DFT results

lithium bismuth zirconium oxide LiBiZr2O6 in P4/mmm; LDA (remark: doubtful: it includes the strain energy of another functional's geometry); formation energy: -2.77 eV per atom
barium calcium zirconium oxide BaCaZr2O6 in P4/mmm; RPBE; computed electronic band gap: 3.33 eV
zinc-blende ZnSe in F-43m; HSE06; computed min. direct gap: 2.700 eV [experimental value: band gap = 2.82 eV (zincblende, direct)]
tantalum niobium oxide TaNbO4 in P21/c; TPSS; density of states N(E) averaged over approximately E_F ± 0.4 eV: 0.421 states/eV per atom
silver lithium oxide AgLi7O4 in P2/m; PBEsol; orientationally averaged effective hole mass (harmonic average): 2.381 m₀
Cd5 Se1 Te4 in I-4, ε = +4.5% along [110], all other strain components zero; bond-order (force field); E_strain: 12.27 meV atom⁻¹; σ (uniaxial, tension positive): 2.602 GPa
ZrTiCu2 in Cm, +0.5% uniaxial strain along [001]; LDA; density of states N(E) averaged over approximately E_F ± 0.4 eV: 1.012 states/eV per atom; largest atomic spin magnetic moment: 0.000 μB
zirconium platinum selenide ZrPtSe4 in P2/m, 1.5 GPa; r2SCAN+D3(BJ); volume per atom: 22.4 Å³ per atom
Al1 As1 Ga1 Sb1 in P3m1; MACE-MPA-0 (machine-learned potential); bulk modulus B: 59 GPa
Ag1 Br4 Sb1, two-dimensional (2D) nanosheet; AM05; CBM effective mass: 0.46 m₀
Hf1 S2 Se2 Zr1, two-dimensional (2D) nanosheet, under an in-plane biaxial strain of +2%; PBEsol; ⟨d_NN⟩: 2.586 Å; vertical height h between the lowest and highest atoms: 3.144 Å; minimum distance from Zr to its nearest neighbors: 2.550 Å; longest Zr bond length in the first coordination shell: 2.700 Å
Bi4 I1 N1 in P3m1; rev-vdW-DF2; formation energy: 0.18 eV per atom